Computed values

[DFT (r2SCAN)] CrPd8Pt2 in C2/m: Pd–Pd nearest-neighbor distance = 2.72 Å, first-neighbor distance r(Cr–Pd) = 2.73 Å, Pt–Pt nearest-neighbor distance = 2.75 Å
[r2SCAN+rVV10] Li3PaPu2Te6 in C2/m, No. 12: mean Bader charge on lithium atoms = 0.91 e, mean Bader charge on protactinium atoms = 1.87 e, mean Bader charge on plutonium atoms = 1.50 e, mean Bader charge on tellurium atoms = -1.27 e